Computed values

crystal; system; method; remark; result
aqueous oxidation of the Si-H bond of SiH(SiH3)2-H (a cluster model of silicon) by H2O2 with HCl; 3 extra waters included explicitly, relative to the preassociated etchant at 1 M, single-step oxidation path; LC-ωPBE-D3(BJ)/SMD//B3LYP-D4; this method missed its lab check; "Gibbs free energy barrier at 25 °C (largest rise from the reactants or any preceding minimum) 161.5 kJ mol⁻¹; log10 of the Eyring rate constant per bond (s⁻¹) at 25 °C and 1 M preassociated etchant -15.5"
Si-O bond-breaking step in wet etching of Sn silicate by aqueous HF (cluster model Si(OH)3-OSn(OH)3); explicit solvation by 3 further H2O, 1 mol dm⁻³ etchant, associative mechanism as an alternative to the lowest route found; r²SCAN-D4/SMD//B3LYP-D4; "this method missed its lab check; the metal has fewer neighbors than in many solids, so may react far more easily than its film; the metal may hold too few waters; forms with a further bridge, which can be much lower, were left out"; Gibbs free energy barrier at 25 °C (largest rise from the reactants or any preceding minimum) 61.7 kJ mol⁻¹
H3PO4-induced splitting of Hf(OH)3-OHf(OH)3 (HfO2 model cluster) at its Hf–O bond under aqueous conditions; with 3 extra explicit water molecules and 1 M etchant, route where the new group first attaches to the metal; r²SCAN-D4/SMD//B3LYP-D4; "this method missed its lab check; a lower path may exist; the metal has fewer neighbors than in many solids, so may react far more easily than its film; the metal may hold too few waters; ωB97M-V's barriers on metals are below measured ones; forms with a further bridge, which can be much lower, were left out"; "overall free-energy barrier ΔG‡ (25 °C, largest climb from the reactants or any earlier minimum, even an off-pathway one) 51.5 kJ mol⁻¹; log10 of the reaction rate per bond in 1/s from the Eyring equation at 25 °C with 1 M etchant 3.8"
reaction of NH3(aq) with the low-k SiOCH model cluster Si(OSiH3)2(CH3)-OSiH3 that cleaves the Si–O bond; with 3 extra explicit water molecules and 1 M etchant, via an associative route; PBE0-D3(BJ)/SMD//B3LYP-D4; this method missed its lab check; "Gibbs free energy barrier at 25 °C (largest rise from the reactants or any preceding minimum) 131.8 kJ mol⁻¹; log10 of the reaction rate per bond in 1/s from the Eyring equation at 25 °C with 1 M etchant -10.3"
Si–N bond cleavage by F⁻ in the silicon nitride cluster model Si(NH2)2F-NHSiH3 in aqueous solution; with 4 extra explicit water molecules and 1 M etchant, via an associative route; ωB97M-V/SMD//B3LYP-D4; "this method missed its lab check; probably overstates the barrier, as another protonated group would leave first; ωB97M-V's Si-N barriers are far below those from measured etch rates"; "Gibbs free energy barrier at 25 °C (largest rise from the reactants or any preceding minimum) 76.8 kJ mol⁻¹; log10 of the reaction rate per bond in 1/s from the Eyring equation at 25 °C with 1 M etchant -0.7"
the aqueous cleavage of the In-P bond of In(OH)2(H2O)-PH2 (a cluster model of InP) by HBr; 3 further explicit waters, etchant at 1 mol/L, its parts already together, a path on which the metal first binds the new group; ωB97M-V/SMD//B3LYP-D4; "this method missed its lab check; a lower path may exist; the metal has fewer neighbors than in many solids, so may react far more easily than its film; the metal may hold too few waters; ωB97M-V's barriers on metals are below measured ones"; "Gibbs free energy barrier at 25 °C (largest rise from the reactants or any preceding minimum) 120.6 kJ mol⁻¹; log10 of the Eyring rate constant per bond (s⁻¹) at 25 °C and 1 M preassociated etchant -8.3"
reaction of the H2PO4⁻ anion with Si(OH)2F–OSiH3 (model compound for SiO2) that cleaves the Si–O linkage in water; with 3 extra explicit water molecules and 1 M etchant, via an associative route; PBE0-D3(BJ)/SMD//B3LYP-D4; this method missed its lab check; "Gibbs free energy barrier at 25 °C (largest rise from the reactants or any preceding minimum) 47.5 kJ mol⁻¹; log10 of the reaction rate per bond in 1/s from the Eyring equation at 25 °C with 1 M etchant 4.5"
the aqueous cleavage of the Si-C bond of Si(OH)2-CH2 in the ring Si(OH)2CH2(SiH2CH2)2 (a cluster model of SiC or SiCO) by F⁻; 3 further explicit waters, etchant at 1 mol/L, associative path; ωB97M-V/C-PCM//B3LYP-D4; this method missed its lab check; "Gibbs free energy barrier at 25 °C (largest rise from the reactants or any preceding minimum) 136.4 kJ mol⁻¹; log10 of the reaction rate per bond in 1/s from the Eyring equation at 25 °C with 1 M etchant -11.1"
Si–C bond cleavage by aqueous F⁻ in the low-k organosilicate cluster model Si(OH)3-CH3; with 3 extra explicit water molecules and 1 M etchant, via an associative route; DLPNO-CCSD(T)/CBS//B3LYP-D4 plus ωB97M-V/SMD solvation; this method missed its lab check; "Gibbs free energy barrier at 25 °C (largest rise from the reactants or any preceding minimum) 160.3 kJ mol⁻¹; log10 of the reaction rate per bond in 1/s from the Eyring equation at 25 °C with 1 M etchant -15.3"
the aqueous oxidation of the Ge-Si bond of Ge(SiH3)(OH)2-SiH3 (a cluster model of SiGe) by HO2⁻; 4 further explicit waters, etchant at 1 mol/L, multistep oxidation; PBE0-D3(BJ)/SMD//B3LYP-D4; "this method missed its lab check; ωB97M-V's barriers for Ge and SiGe are far above those from measured etch rates"; "Gibbs free energy barrier at 25 °C (largest rise from the reactants or any preceding minimum) 22.6 kJ mol⁻¹; log10 of the reaction rate per bond in 1/s from the Eyring equation at 25 °C with 1 M etchant 8.8"
F⁻-promoted hydrolytic cleavage of the Si–N bond of SiF3-N(SiH3)2 (a cluster representing silicon nitride) in water; associative pathway, second alternative to the lowest one located, 3 additional explicit waters, etchant concentration 1 mol/L; r²SCAN-D4/SMD//B3LYP-D4; "this method missed its lab check; rough, as a constrained structure stands in for a saddle; ωB97M-V's Si-N barriers are far below those from measured etch rates"; Gibbs free energy barrier at 25 °C (largest rise from the reactants or any preceding minimum) 72.8 kJ mol⁻¹
aqueous cleavage of the Sb-O bond of Sb(OH)2-OSb(OH)2 (a cluster model of the native oxide of a III-V compound of Sb) by H3PO4; with 3 extra explicit water molecules and 1 M etchant, via an associative route; r²SCAN-D4/SMD//B3LYP-D4; this method missed its lab check; "Gibbs free energy barrier at 25 °C (largest rise from the reactants or any preceding minimum) 10.8 kJ mol⁻¹; log10 of the reaction rate per bond in 1/s from the Eyring equation at 25 °C with 1 M etchant 10.9"
the aqueous cleavage of the Si-Ge bond of Si(OSiH3)(GeH3)2-GeH3 (a cluster model of SiGe under its native oxide) by F⁻; 3 further explicit waters, etchant at 1 mol/L, associative path; r²SCAN-D4/SMD//B3LYP-D4; "this method missed its lab check; ωB97M-V's barriers for Ge and SiGe are far above those from measured etch rates"; "Gibbs free energy barrier at 25 °C (largest rise from the reactants or any preceding minimum) 64.9 kJ mol⁻¹; log10 of the reaction rate per bond in 1/s from the Eyring equation at 25 °C with 1 M etchant 1.4"
aqueous cleavage of the Si-H bond of SiH(SiH3)2-H (a cluster model of silicon) by two HF; 3 extra explicit H2O, [preassociated etchant] = 1 M, associative mechanism; DLPNO-CCSD(T)/CBS//B3LYP-D4 plus ωB97M-V/SMD solvation; this method missed its lab check; "Gibbs free energy barrier at 25 °C (largest rise from the reactants or any preceding minimum) 108.6 kJ mol⁻¹; log10 of the Eyring rate constant per bond (s⁻¹) at 25 °C and 1 M preassociated etchant -6.2"
aqueous cleavage of the Si-Si bond of SiH(OH)-SiH2 in the ring SiH(OH)(SiH2)3 (a cluster model of amorphous silicon) by HF2⁻; with 3 extra explicit water molecules and 1 M etchant, via an associative route; DLPNO-CCSD(T)/CBS//B3LYP-D4 plus ωB97M-V/SMD solvation; this method missed its lab check; "Gibbs free energy barrier at 25 °C (largest rise from the reactants or any preceding minimum) 50.8 kJ mol⁻¹; log10 of the reaction rate per bond in 1/s from the Eyring equation at 25 °C with 1 M etchant 3.9"
reaction of VO(OH)2–OVO(OH)2 (model compound for V2O5) with HF and the H3O⁺ ion that cleaves the V–O linkage in water; explicit solvation by 3 extra waters, 1 molar etchant in preassociated form, bond from metal to entering group formed first; r²SCAN-D4/SMD//B3LYP-D4; "this method missed its lab check; the metal has fewer neighbors than in many solids, so may react far more easily than its film; the metal may hold too few waters; ωB97M-V's barriers on metals are below measured ones; forms with a further bridge, which can be much lower, were left out"; "Gibbs free energy barrier at 25 °C (largest rise from the reactants or any preceding minimum) 50.3 kJ mol⁻¹; log10 of the Eyring rate constant per bond (s⁻¹) at 25 °C and 1 M preassociated etchant 4.0"
reaction of the OH⁻ anion with Hf(OH)3–OHf(OH)3 (model compound for HfO2) that cleaves the Hf–O linkage in water; extra explicit H2O: 2, etchant: 1 mol/L, reaction type: hydrolysis; r²SCAN-D4/SMD//B3LYP-D4; "this method missed its lab check; the metal has fewer neighbors than in many solids, so may react far more easily than its film; the metal may hold too few waters; ωB97M-V's barriers on metals are below measured ones; forms with a further bridge, which can be much lower, were left out"; "Gibbs free energy barrier at 25 °C (largest rise from the reactants or any preceding minimum) 50.5 kJ mol⁻¹; log10 of the reaction rate per bond in 1/s from the Eyring equation at 25 °C with 1 M etchant 3.9"
the aqueous cleavage of the Al-O bond of [AlF2(H2O)3-OH2]⁺ by water; 3 further explicit waters, in pure water, water exchange; LC-ωPBE-D3(BJ)/SMD//B3LYP-D4; "this method missed its lab check; ωB97M-V's barriers on metals are below measured ones"; "Gibbs free energy barrier at 25 °C (largest rise from the reactants or any preceding minimum) 32.5 kJ mol⁻¹; lg(k/s⁻¹) per bond from Eyring theory in pure H2O at 25 °C 7.1"
the aqueous cleavage of the Si-O bond of Si(OSiH3)2(OCH3)-OSiH3 (a cluster model of SiO2) by water; 3 further explicit waters, in pure water, associative path; ωB97M-V/C-PCM//B3LYP-D4; this method missed its lab check; "Gibbs free energy barrier at 25 °C (largest rise from the reactants or any preceding minimum) 91.8 kJ mol⁻¹; lg(k/s⁻¹) per bond from Eyring theory in pure H2O at 25 °C -3.3"
the aqueous cleavage of the Si-N bond of Si(NH2)3-NHSi(OH)3 (a cluster model of silicon nitride) by HF with H3O⁺; 3 further explicit waters, etchant at 1 mol/L, its parts already together, associative path; LC-ωPBE-D3(BJ)/SMD//B3LYP-D4; "this method missed its lab check; probably overstates the barrier, as another protonated group would leave first; another path, with a much lower barrier, may be taken instead; ωB97M-V's Si-N barriers are far below those from measured etch rates"; "Gibbs free energy barrier at 25 °C (largest rise from the reactants or any preceding minimum) 67.1 kJ mol⁻¹; log10 of the Eyring rate constant per bond (s⁻¹) at 25 °C and 1 M preassociated etchant 1.0"
Si-N hydrolysis in SiF3-N(SiH3)2 (SiN cluster model, aqueous, ethylenediamine-assisted); explicit solvation by 3 further H2O, 1 mol dm⁻³ etchant, associative mechanism as an alternative to the lowest route found; LC-ωPBE-D3(BJ)/SMD//B3LYP-D4; "this method missed its lab check; ωB97M-V's Si-N barriers are far below those from measured etch rates"; Gibbs free energy barrier at 25 °C (largest rise from the reactants or any preceding minimum) 40.4 kJ mol⁻¹
the aqueous oxidation of the In-Sb bond of In(OH)2(H2O)-SbH2 (a cluster model of InSb) by H2O2; 3 further explicit waters, etchant at 1 mol/L, multistep oxidation; PBE0-D3(BJ)/SMD//B3LYP-D4; "this method missed its lab check; the metal has fewer neighbors than in many solids, so may react far more easily than its film; the metal may hold too few waters; ωB97M-V's barriers on metals are below measured ones"; "Gibbs free energy barrier at 25 °C (largest rise from the reactants or any preceding minimum) 103.1 kJ mol⁻¹; log10 of the reaction rate per bond in 1/s from the Eyring equation at 25 °C with 1 M etchant -5.3"
Ga–O bond cleavage in the gallium silicate cluster model [Ga(OH)3–OSi(OH)3]⁻ by aqueous HF; with 3 extra explicit water molecules and 1 M etchant, route where the new group first attaches to the metal; r²SCAN-D4/SMD//B3LYP-D4; "this method missed its lab check; the metal has fewer neighbors than in many solids, so may react far more easily than its film; the metal may hold too few waters; ωB97M-V's barriers on metals are below measured ones; forms with a further bridge, which can be much lower, were left out"; "Gibbs free energy barrier at 25 °C (largest rise from the reactants or any preceding minimum) 43.2 kJ mol⁻¹; log10 of the reaction rate per bond in 1/s from the Eyring equation at 25 °C with 1 M etchant 5.2"
H2PO4⁻-promoted Si–O bond hydrolysis of the SiO2 cluster model Si(OSiH3)(OH)2-OSiH3 in water; with 3 extra explicit water molecules and 1 M etchant, via an associative route; ωB97M-V/C-PCM//B3LYP-D4; this method missed its lab check; "Gibbs free energy barrier at 25 °C (largest rise from the reactants or any preceding minimum) 58.8 kJ mol⁻¹; log10 of the reaction rate per bond in 1/s from the Eyring equation at 25 °C with 1 M etchant 2.5"
H3PO4-induced splitting of GaCl2(H2O)-PH2 (GaP model cluster) at its Ga–P bond under aqueous conditions; with 3 extra explicit water molecules and 1 M etchant, route where the new group first attaches to the metal; ωB97M-V/C-PCM//B3LYP-D4; "this method missed its lab check; the metal has fewer neighbors than in many solids, so may react far more easily than its film; the metal may hold too few waters; ωB97M-V's barriers on metals are below measured ones"; "Gibbs free energy barrier at 25 °C (largest rise from the reactants or any preceding minimum) 54.1 kJ mol⁻¹; log10 of the reaction rate per bond in 1/s from the Eyring equation at 25 °C with 1 M etchant 3.3"
aqueous-phase attack of the HF2⁻ ion that cleaves the Si–N bond of Si(NHSiH3)2(NH2)-NHSiH3 (a cluster representing silicon nitride); with 3 extra explicit water molecules and 1 M etchant, via an associative route; PBE0-D3(BJ)/SMD//B3LYP-D4; "this method missed its lab check; probably overstates the barrier, as another protonated group would leave first; ωB97M-V's Si-N barriers are far below those from measured etch rates"; "Gibbs free energy barrier at 25 °C (largest rise from the reactants or any preceding minimum) 68.6 kJ mol⁻¹; log10 of the reaction rate per bond in 1/s from the Eyring equation at 25 °C with 1 M etchant 0.8"
the aqueous cleavage of the Si-O bond of Si(OH)F2-OSiH3 (a cluster model of SiO2) by HF; 3 further explicit waters, etchant at 1 mol/L, associative path; ωB97M-V/C-PCM//B3LYP-D4; this method missed its lab check; "Gibbs free energy barrier at 25 °C (largest rise from the reactants or any preceding minimum) 42.0 kJ mol⁻¹; log10 of the reaction rate per bond in 1/s from the Eyring equation at 25 °C with 1 M etchant 5.4"
Si–O bond cleavage in Si(OH)3-OGa(OH)2(H2O) (gallium silicate cluster model) by HF2⁻ in aqueous solution; explicit solvation by 3 further H2O, 1 mol dm⁻³ etchant, associative mechanism as an alternative to the lowest route found; ωB97M-V/SMD//B3LYP-D4; "this method missed its lab check; the metal has fewer neighbors than in many solids, so may react far more easily than its film; the metal may hold too few waters; forms with a further bridge, which can be much lower, were left out"; Gibbs free energy barrier at 25 °C (largest rise from the reactants or any preceding minimum) 45.6 kJ mol⁻¹
the aqueous oxidation of the Si-H bond of Si(GeH3)3-H (a cluster model of SiGe) by peracetic acid; 3 further explicit waters, etchant at 1 mol/L, one-step oxidation; ωB97M-V/SMD//B3LYP-D4; "this method missed its lab check; B3LYP-D4 and ωB97M-V disagree, so the saddle may be misplaced; probably too high, as this functional overestimates saddles with a long O-O bond"; "Gibbs free energy barrier at 25 °C (largest rise from the reactants or any preceding minimum) 141.2 kJ mol⁻¹; log10 of the reaction rate per bond in 1/s from the Eyring equation at 25 °C with 1 M etchant -11.9; base-10 logarithm of the second-order rate constant per bond in L/(mol·s) from the Eyring equation at 25 °C and infinite dilution -11.9"
Si(GeH3)2(OH)-GeH3 + CH3C(O)OOH reaction in water (Si-Ge bond oxidation, cluster model of SiGe); stepwise oxidation mechanism, 3 additional explicit waters, etchant concentration 1 mol/L; PBE0-D3(BJ)/SMD//B3LYP-D4; "this method missed its lab check; ωB97M-V's barriers for Ge and SiGe are far above those from measured etch rates"; "Gibbs free energy barrier at 25 °C (largest rise from the reactants or any preceding minimum) 78.7 kJ mol⁻¹; log10 of the reaction rate per bond in 1/s from the Eyring equation at 25 °C with 1 M etchant -1.0"
HCl-induced splitting of YCl2(H2O)-OY(OH)2(H2O) (Y2O3 model cluster) at its Y–O bond under aqueous conditions; microsolvated by 3 additional waters, etchant at 1 mol L⁻¹ with its components already associated, alternative to the lowest-energy path found, new group first adds to the metal; ωB97M-V/C-PCM//B3LYP-D4; "this method missed its lab check; the metal has fewer neighbors than in many solids, so may react far more easily than its film; the metal may hold too few waters; ωB97M-V's barriers on metals are below measured ones; forms with a further bridge, which can be much lower, were left out"; Gibbs free energy barrier at 25 °C (largest rise from the reactants or any preceding minimum) 110.0 kJ mol⁻¹
the aqueous cleavage of the Si-O bond of Si(OH)3-OSiH3 (a cluster model of SiO2) by HF; 6 further explicit waters, etchant at 1 mol/L, associative path; ωB97M-V/C-PCM//B3LYP-D4; this method missed its lab check; "Gibbs free energy barrier at 25 °C (largest rise from the reactants or any preceding minimum) 67.7 kJ mol⁻¹; log10 of the reaction rate per bond in 1/s from the Eyring equation at 25 °C with 1 M etchant 0.9"